Computed values

When tetragonal Sc-Nb-Co compound Sc3NbCo4 [I4/mmm] is calculated with r²SCAN, the distance between the nearest niobium and cobalt atoms is 2.66 Å and the distance between the nearest scandium and cobalt atoms is 2.66 Å. When cubic potassium bismuth plutonium oxide K2BiPuO6 [Fm-3m] is calculated with r²SCAN+U, the distance between the nearest plutonium and oxygen atoms is 2.01 Å, the distance between the nearest bismuth and oxygen atoms is 2.29 Å and the distance between the nearest potassium and oxygen atoms is 3.04 Å. We ran r²SCAN on rhombohedral Ba-Mg-Au-Al compound BaMg2Au4Al [R-3m] and found that its distance between the nearest gold and aluminum atoms is 2.68 Å, its distance between the nearest magnesium and gold atoms is 2.71 Å and its distance between the nearest barium and gold atoms is 3.44 Å. When orthorhombic cesium cadmium americium telluride CsCdAmTe3 [Cmcm] is calculated with r²SCAN+rVV10, the distance between the nearest cadmium and tellurium atoms is 2.80 Å, the distance between the nearest americium and tellurium atoms is 3.16 Å and the distance between the nearest cesium and tellurium atoms is 3.79 Å. When orthorhombic ordered Ta0.5Nb0.5Pt [Cmmm] is calculated with r²SCAN, the Nb–Nb nearest-neighbor distance is 2.80 Å, the Pt–Pt nearest-neighbor distance is 2.80 Å and the Ta–Ta nearest-neighbor distance is 2.80 Å. We ran r²SCAN on monoclinic Rh-Ga compound Rh2Ga5 [C2/c] and found that its distance between the nearest rhodium and gallium atoms is 2.46 Å. When trigonal lithium scandium tin fluoride LiScSnF6 [P312] is calculated with r²SCAN, the distance between the nearest scandium and fluorine atoms is 2.02 Å, the distance between the nearest lithium and fluorine atoms is 2.03 Å and the distance between the nearest tin and fluorine atoms is 2.42 Å. We ran r²SCAN+U+rVV10 on monoclinic cesium zinc iron oxide Cs6ZnFeO5 [Cm] and found that its distance between the nearest iron and oxygen atoms is 1.87 Å, its distance between the nearest zinc and oxygen atoms is 1.88 Å and its distance between the nearest cesium and oxygen atoms is 2.84 Å.